{"compound": "ZrNb₃CrN₅", "space_group": "Imm2, No. 44", "method": "r2SCAN meta-GGA", "density of states N(E) averaged over approximately E_F ± 0.2 eV [states/eV per atom]": 0.469, "spin polarization near the Fermi level [%]": 12.50, "largest atomic spin magnetic moment [μB]": 2.859}
{"compound": "NaLuRhSb", "space_group": "P4̄3m, No. 215", "method": "r2SCAN meta-GGA", "density [g cm⁻³]": 8.464, "⟨d_NN⟩ [Å]": 2.851, "lattice constant a [Å]": 6.922}
{"compound": "UAs2", "space_group": "Pnma", "method": "DFT-LDA", "density of states N(E) averaged over approximately E_F ± 0.4 eV [states/eV per atom]": 2.019, "spin polarization near the Fermi level [%]": 71.88, "largest atomic spin magnetic moment [μB]": 1.667, "measured": "UAs2 (tetragonal, P4/nmm): ordered moment = 1.6 μB (for U, neutron diffraction)"}
{"compound": "Ca2CuO3", "space_group": "Immm", "system": "at 20 GPa", "method": "MS1", "density of states N(E) averaged over approximately E_F ± 0.2 eV [states/eV per atom]": 0.106}